Calculated properties

## Ir(Me-amd)(CO)2/CH3CH2I/H2 thermal ALD process for Ir on Ir(111), doses: 10 Pa for 2 s then 100 Pa for 10 s then 100 Pa for 10 s, with 5 s purges, Me-amd: N,N'-dimethylacetamidinate
a mean-field microkinetic model on optB88-vdW//rev-vdW-DF2 (worse than guessing on published processes) results
remark: this model missed its lab check; the model has no sink for the precursor's carbon, so any that stays limits growth; self-limited growth, with solid C favoured
net Ir growth per cycle (200 °C): 2.1 atoms/nm²

## IrSi deposition on the Si-terminated (011) face of IrSi (indexed with b < a < c) by thermal ALD with successive exposures to Ir(C5H7O2)3 and SiH3N(CH3)2, doses: 10 Pa for 2 s then 100 Pa for 10 s, with 5 s purges, acac: acetylacetonate
a mean-field microkinetic model on optB88-vdW//rev-vdW-DF2 (worse than guessing on published processes) results
remark: this model missed its lab check; growth from the precursor alone may be false; the model has no sink for the precursor's carbon, so any that stays limits growth; no growth of IrSi, with solid SiO2 favoured; that may be false, as this functional puts deposition too far uphill; not yet steady
net Ir growth per cycle (200 °C): 0.0066 atoms/nm²
net Si growth per cycle (200 °C): 0.011 atoms/nm²